DFT results

compound & case & theory & remark & result \\
\hline
adsorbate-free β-Si3N4(0001) & surface N atom (bonded to H and 2 Si; 0.3 Å below the adsorbate-free surface's top heavy atom) beside reacted AsH3 (split into AsH (on N and Si), H (on Si) and H (on N)), coverage = 0.67/nm2 & r2SCAN ΔSCF on r2SCAN+rVV10 geometries & its lab check passed, but had no case like this; the surface is metastable, as it has a lower form; other products may be lower & core-level N 1s binding energy (from the vacuum level of the adsorbate-free surface, calibrated to one measured line) 403.59 eV; core-level N 1s binding-energy shift (relative to the substrate's own line) 0.96 eV; initial-state part of the N 1s shift (relative to the substrate's own line) 0.45 eV; final-state (screening) part of the N 1s shift (relative to the substrate's own line) 0.51 eV \\
bare, unpassivated (10-10) GaN & surface N atom (bonded to 3 Ga, and to Ta of the adsorbate; 0.1 Å above the adsorbate-free surface's top heavy atom; one of 2 alike) beside intact adsorbed TaCl5, coverage = 1.01/nm2 & HSE06 ΔSCF on r2SCAN+rVV10 geometries & its lab check passed, but had no case like this; partly dissociated, with a bond stretched by over 18% & core-level N 1s binding energy (from the vacuum level of the adsorbate-free surface, calibrated to one measured line) 402.11 eV; core-level N 1s binding-energy shift (relative to the substrate's own line) 0.32 eV \\
clean (001) face of HfO2 in the monoclinic phase & N atom (bonded to N, and to Hf of the surface) of intact adsorbed N2, coverage = 0.95/nm2 & PBEsol ΔSCF on r2SCAN+rVV10 geometries & its lab check passed, but had no case like this; the surface is metastable, as it has a lower form; less sure, as electrons probably drifted into a level that the hole pulls down & core-level N 1s binding energy (from the vacuum level of the adsorbate-free surface, calibrated to one measured line) 408.24 eV \\